CaLaMg2Co in P4/mmm was studied in r²SCAN, where its mean Ca Bader volume equals 20.8 Å3, its mean La Bader volume equals 29.6 Å3, its mean Mg Bader volume equals 19.3 Å3 and its mean Co Bader volume equals 47.6 Å3.
Within r²SCAN, NbIrGa in P6̄2m, no. 189 is found to have a main component Vzz of the EFG tensor at Nb of 6.88 ×10²¹ V/m², a quadrupole asymmetry parameter for niobium of 0.54, an absolute value of the nuclear quadrupole coupling constant of niobium of 53.2 MHz, a position of the highest-frequency peak in the niobium NQR spectrum of 8.66 MHz, a main component Vzz of the EFG tensor at Ga of 6.74 ×10²¹ V/m² and a quadrupole asymmetry parameter for gallium of 0.26.
Within r2SCAN+rVV10, Eu₂OI₂ in Ibam, no. 72 is found to have an atomic volume of 29.7 Å³ per atom.
Within r²SCAN, Ti₆NiGa₂ in P6̄2m, no. 189 is found to have a shear modulus of elasticity of 73.1 GPa, a Young's modulus of elasticity of 184 GPa, a negative ratio of transverse to axial strain of 0.26, a volumetric mass density of 5.60 g/cc, a bulk modulus of 128 GPa and a universal anisotropic index of 0.04.
Within r²SCAN, Rh₂SiAs in Pmc2₁, no. 26 is found to have an ε1 at 633 nm of 14 and a dielectric loss factor ε″ at 633 nm wavelength of 18.
Within r²SCAN, TlCoCrSe₃ in P2₁/m, no. 11 is found to have a modulus of the Co atomic spin moment with SO coupling of 2.14 Bohr magnetons and a modulus of the Cr atomic spin moment with SO coupling of 2.93 Bohr magnetons.
Within r2SCAN+rVV10, Er(IO3)3·2H2O in P-1 is found to have a NN H–O separation of 0.97 Å, a NN I–O separation of 1.79 Å and a NN Er–O separation of 2.26 Å.
Sc₆GeP₂S₃ in C2/m, no. 12 was studied in r²SCAN, where its electron occupation of the 3p subshell per phosphorus atom equals 4.1, its mean energy of the filled phosphorus 3p states measured from the Fermi level equals -3.47 eV, its electron occupation of the 3p subshell per sulfur atom equals 4.8 and its mean energy of the filled sulfur 3p states measured from the Fermi level equals -5.11 eV.